Simulation summary

Calculations on the (010) facet of barium metavanadate (BaV2O6) [P21/c, no. 14] (5.3 Å film) with r2SCAN meta-GGA yield an average nearest-neighbor distance of 1.778 Å, an extent of the slab's atomic coordinates along the surface normal of 5.319 Å and a minimum distance between any two atoms of 1.623 Å.
With r2SCAN meta-GGA, we obtain for the (110) Pd4CuAl3 surface [P4/mmm, no. 123] (8.6 Å film) an average nearest-neighbor distance of 2.534 Å, an extent of the slab's atomic coordinates along the surface normal of 6.492 Å and a minimum distance between any two atoms of 2.459 Å.
Calculations on the (0001) Pd3Te2 surface [R32, no. 155] (5.3 Å film) with r2SCAN meta-GGA yield an average nearest-neighbor distance of 2.674 Å, an extent of the slab's atomic coordinates along the surface normal of 2.899 Å and a minimum distance between any two atoms of 2.673 Å.
With r2SCAN meta-GGA, we obtain for the (110) La2AuGe surface [P4/mmm, no. 123] (7.7 Å film) an average nearest-neighbor distance of 3.114 Å, an extent of the slab's atomic coordinates along the surface normal of 5.776 Å and a minimum distance between any two atoms of 3.062 Å.
Calculations on a thin (11-20)-oriented layer of Ti2SnN (about 8 Å thick (on the ordered crystal's own axes), with Ge for the outermost Sn) with DFT (PBEsol) yield an average nearest-neighbor distance of 2.192 Å, a thickness d from the bottommost to the topmost atom of 6.013 Å and a distance from a substituent to the closest unsubstituted atom of the slab of 2.769 Å.
Calculations on the (100) Nb4W5 surface [I4/mmm, no. 139] (9.6 Å film) with r2SCAN meta-GGA yield an average nearest-neighbor distance of 2.687 Å, an extent of the slab's atomic coordinates along the surface normal of 7.930 Å and a minimum distance between any two atoms of 2.526 Å.
Calculations on the (110) rock-salt tin selenide surface (12.6 Å film) with DFT (PBEsol) yield an average nearest-neighbor distance of 2.801 Å, an extent of the slab's atomic coordinates along the surface normal of 10.45 Å and a minimum distance between any two atoms of 2.788 Å.
With r2SCAN meta-GGA, we obtain for the (10-10) Pd2AuCuSn4 surface [P-3m1, no. 164] (10.7 Å film) an average nearest-neighbor distance of 2.674 Å, an extent of the slab's atomic coordinates along the surface normal of 9.386 Å and a minimum distance between any two atoms of 2.627 Å.